crystal, case, functional, remark, result
Mo(110)-(2×1) with 0.5 ML of O in threefold hollow sites, "Hf atom (in C11H13Hf; bonded to 11 C, and to 2 O of the surface) of reacted HfCp2Me2 (split into C11H13Hf (on O) and CH3 (on Mo)), surface coverage 0.89 nm⁻²", r²SCAN+rVV10, other products may be lower, minimum Hf–C bond length 2.29 Å; longest Hf–C bond 2.60 Å; closest Hf–O contact distance to the surface 2.24 Å; Hf-O bond length to surface (max) 2.35 Å; vertical distance above the highest heavy atom of the adsorbate-free surface 2.0 Å
non-crystalline SiO2 carrying 4.1 OH per nm² of surface, "Hf atom (in a molecule with no bond to the surface; bonded to 12 C) of intact adsorbed HfCp2Me2, surface coverage 0.69 nm⁻²", r²SCAN+rVV10, "one small patch, and a learned potential made the glass; the surface is metastable, as it has a lower form", minimum Hf–C bond length 2.24 Å; longest Hf–C bond 2.54 Å; vertical distance above the highest heavy atom of the adsorbate-free surface 0.8 Å
"Si(100)-(2×1), with one Cl on each dimer atom", "Hf atom (in C11H13Hf; bonded to 11 C, and to Cl of the surface) of reacted HfCp2Me2 (split into C11H13ClHf (with Cl from the slab, with no bond to the surface) and CH3 (on Si)), coverage 0.85 per nm²", r²SCAN+rVV10, other products may be lower, minimum Hf–C bond length 2.24 Å; longest Hf–C bond 2.53 Å; hafnium–chlorine bond distance to the surface 2.41 Å; vertical distance above the highest heavy atom of the adsorbate-free surface 3.9 Å